tetragonal (P42/nmc) HfO2:Ca with Ca at a cation-site fraction of 3.12% and compensating V_O at an O-site fraction of 1.56%, relaxed lattice parameters and positions (zero stress), one Hf31CaO63 SQS, no configurational averaging by PBEsol (remark: not checked against measurements) → mean optical permittivity 5.11
tetragonal (P42/nmc) Hf0.5Zr0.5O2 with Si on 6.25% of the cation sites and uncompensated vacancies on 3.12% of the O sites, stress-free, one quasi-random Hf15Zr15Si2O62 cell by r2SCAN+rVV10 (remark: not checked against measurements; the tetragonal cell is distorted, and is tetragonal only on average) → mean optical permittivity 5.15
polar orthorhombic (Pca21) ZrO2 with Si on 6.25% of the cation sites, relaxed lattice parameters and positions (zero stress), one Zr30Si2O64 SQS, no configurational averaging by PBEsol (remark: not checked against measurements) → mean optical permittivity 5.37
t-phase Hf0.5Zr0.5O2 (P42/nmc) doped with 12.5% Nb (cation-site basis) and 6.25% N (anion-site basis), relaxed lattice parameters and positions (zero stress), one Hf14Zr14Nb4O60N4 SQS, no configurational averaging by r2SCAN+rVV10 (remark: not checked against measurements) → mean optical permittivity 5.28
P42/nmc Hf0.5Zr0.5O2 containing 12.5 cation% Y, 6.25 cation% Ge and compensating vacancies on 3.12% of O sites, relaxed lattice parameters and positions (zero stress), one Hf13Zr13Y4Ge2O62 SQS, no configurational averaging by LDA (remark: not checked against measurements) → mean optical permittivity 5.17
Sc:ZrO2, tetragonal P42/nmc, 6.25% cation-site substitution with 1.56% compensating and 1.56% additional uncompensated O-site vacancies, relaxed lattice parameters and positions (zero stress), one Zr30Sc2O62 SQS, no configurational averaging by HSE06 (remark: not checked against measurements) → mean optical permittivity 4.85
monoclinic P21/c ZrO2 co-doped with Sc (9.38%) and V (9.38%) on the cation sublattice, relaxed lattice parameters and positions (zero stress), one Zr26Sc3V3O64 SQS, no configurational averaging by r2SCAN+rVV10 (remark: not checked against measurements) → mean optical permittivity 5.13
sub-stoichiometric tetragonal HfO2 (P42/nmc) with 1.56% uncompensated vacancies on O sites, Hf32O63 supercell, zero stress by LDA (remark: not checked against measurements) → mean optical permittivity 5.42